{"compound": "SnSi7C8", "space_group": "Pm", "system": "+1.5% shear strain between [010] and [100]", "method": "SevenNet-0 (machine-learned potential)", "strain energy E_s [meV atom⁻¹]": 0.847, "τ_shear [GPa]": 1.612}
{"compound": "In8WSSe6", "space_group": "P3m1, #156", "method": "r²SCAN+rVV10", "density of states within about 0.4 eV of the Fermi energy [states/eV per atom]": 0.232}
{"compound": "Fe3CoPtNi", "space_group": "P4mm, #99", "method": "LDA", "lattice parameter a [Å]": 2.941, "lattice parameter c [Å]": 7.954, "D_calc [g/cc]": 11.60, "mean nearest-neighbor separation [Å]": 2.425}
{"compound": "CaMg2Bi2", "space_group": "P-3m1, #164", "method": "PBE+D3(BJ)", "lowest optical-branch frequency at the BZ center (negative for an imaginary mode) [cm⁻¹]": 61.29}